Calculated properties

Compound & Symmetry & Case & Theory & Calculated band gap [eV] & lab value \\
\hline
tetragonal NiCaSiGe$_{2}$ & No. 107 & - & HSE06 & 0.0 & - \\
hexagonal Pb$_{3}$Cu$_{2}$Ti$_{3}$ & No. 189 & - & r2SCAN & 0.0 & - \\
tetragonal In$_{6}$PtCa & No. 123 & - & PBEsol & 0.0 & - \\
CaCu4Zn4 & - & (101) film, about 11 Å thick (on the ordered crystal's own axes) & HSE06 & 0.0 & - \\
tetragonal SnZn$_{2}$Ag$_{2}$ (100) surface & No. 127 & slab thickness = 11.8 Å & HSE12s & 0.0 & - \\
rhombohedral Nb$_{3}$TiCN$_{3}$ & No. 160 & - & HSE03 & 0.0 & - \\
triclinic InZnMg$_{3}$Ca$_{2}$ & No. 2 & - & HSE06 & 0.0 & - \\
tetragonal VCs$_{2}$OF$_{5}$ & No. 107 & - & N12-SX & 4.8 & - \\
tetragonal Zr$_{3}$HfCN$_{3}$ (110) surface & No. 99 & slab thickness = 6.9 Å & HSE06 & 0.0 & - \\
cubic SnInAu (110) surface & No. 216 & slab thickness = 9.3 Å & LDA & 0.0 & - \\
Ti5Ta & P-62m & (10-10) surface, 13.0 Å film & HSE06 & 0.0 & - \\
monoclinic OsSbTe (100) surface & No. 14 & slab thickness = 12.1 Å & LDA & 0.2 & - \\
tetragonal AgMg$_{3}$Sr$_{4}$ & No. 123 & - & HSE06 & 0.0 & - \\
aragonite CaCO3 & Pnma & (001) surface, 15.9 Å film & HISS & 6.4 & - \\
monoclinic Ni$_{7}$Ir$_{3}$ (100) surface & No. 12 & slab thickness = 12.6 Å & HSE06 & 0.0 & - \\
monoclinic In$_{4}$CuAg$_{2}$ (001) surface & No. 12 & slab thickness = 10.8 Å & r2SCAN+rVV10+SOC & 0.0 & - \\
hexagonal TlPdGd (10$\bar{1}$0) surface & No. 189 & slab thickness = 13.3 Å & PBEsol & 0.0 & - \\
monoclinic HfZrNiSi3 & Pm & - & PBEsol+DMFT & 0.0 & - \\
tetragonal AgAuZrHf & No. 99 & - & HSEsol & 0.0 & - \\
tetragonal AgHfGe$_{2}$ (100) surface & No. 129 & slab thickness = 9.6 Å & HSE06 & 0.0 & - \\
rhombohedral Ba$_{2}$PI (11$\bar{2}$0) surface & No. 166 & slab thickness = 7.0 Å & HSE06 & 1.3 & - \\
trigonal GaCuTe$_{2}$ (11$\bar{2}$0) surface & No. 156 & slab thickness = 4.2 Å & r2SCAN & 1.9 & GaCuTe2 (I-42d): band gap 1.24 eV (300 K, p-type) \\
tetragonal Ga$_{3}$MgCa & No. 119 & - & HSE06 & 0.0 & - \\
orthorhombic Ni$_{2}$B & No. 62 & - & HSE06 & 0.0 & Ni2B (I4/mcm): band gap 0 eV (metallic, no gap) \\